{"formula": "Cd3Hg2SeTe4", "sg": "R3m, rhombohedral", "xc": "r²SCAN", "remark": "without LO-TO splitting", "highest zone-center phonon frequency [cm-1]": 165}
{"formula": "CaLa2Zn", "sg": "P4/mmm, tetragonal", "xc": "r²SCAN", "volume [Å³/atom]": 34.0}
{"formula": "BaLi2Se2", "sg": "I4/mmm, tetragonal", "xc": "GGA-PBEsol", "remark": "doubtful", "mean electron effective mass [m_e]": 0.45}
{"formula": "HZnOF", "sg": "Pnma, orthorhombic", "case": "+1.5% shear deformation between [100] and [010]", "xc": "MN12-SX", "calculated smallest direct gap [eV]": 4.583}
{"formula": "ordered V3Ge0.5Sn0.5", "sg": "Pm-3, cubic", "xc": "r²SCAN", "volume [Å³/atom]": 14.2}
{"formula": "Pb3MgGeTe5", "sg": "R3m, rhombohedral", "xc": "HSE06", "volume [Å³/atom]": 31.2}
{"formula": "La3LuAu4O4", "sg": "I4mm, tetragonal", "xc": "optPBE-vdW", "remark": "doubtful", "mean electron effective mass [m_e]": 0.16}
{"formula": "InGaB2Sb4", "sg": "Amm2", "xc": "PET-MAD-S 1.6 (machine-learned potential)", "shear modulus (Hill average) [GPa]": 37.31, "Young's modulus (Hill average) [GPa]": 93.92, "Poisson's ratio (Hill average)": 0.259, "Vickers hardness (empirical estimate) [GPa]": 5.634, "longitudinal speed of sound in a polycrystal [km/s]": 4.405, "transverse speed of sound in a polycrystal [km/s]": 2.514}
{"formula": "tetragonal YC2", "sg": "I4/mmm", "case": "+2% uniaxial strain along [110]", "xc": "N12", "lowest optical phonon at the zone centre (negative if imaginary) [cm⁻¹]": 294.8}
{"formula": "MgCd5S6", "sg": "Cm, monoclinic", "case": "-3.6% biaxial strain in (010), no Poisson relaxation", "xc": "r²SCAN", "remark": "without LO-TO splitting", "highest zone-center phonon frequency [cm-1]": 384}
{"formula": "3R-NbSe2", "sg": "R3m", "xc": "vdW-DF-cx", "density of states within about 0.2 eV of the Fermi level [states/eV per atom]": 0.908, "mean Fermi velocity [10⁵ m/s]": 2.534}
{"formula": "In3Te2S2", "sg": "C2/m, monoclinic", "xc": "HSE06", "calculated band gap [eV]": 0.00}
{"formula": "4H-SnS2", "case": "ε_[11-20] = -1.2%, uniaxial", "xc": "r²SCAN+D3(BJ)", "volume [Å³/atom]": 22.9}
{"formula": "NaLiSrBr4", "sg": "Cm, monoclinic", "xc": "WC", "lowest optical phonon at the zone centre (negative if imaginary) [cm⁻¹]": 35.96}
{"formula": "LaAgCdSb2", "sg": "P3m1, trigonal", "xc": "r²SCAN", "density [g/cm³]": 6.966, "mean distance to the nearest neighbour [Å]": 2.924, "lattice constant a [Å]": 4.690, "lattice constant c [Å]": 7.542, "mean distance from the Sb site to its 7 nearest neighbours [Å]": 3.050}
{"formula": "Sn2SiS2Se4", "sg": "P3m1, trigonal", "xc": "rVV10", "volume [Å³/atom]": 24.3}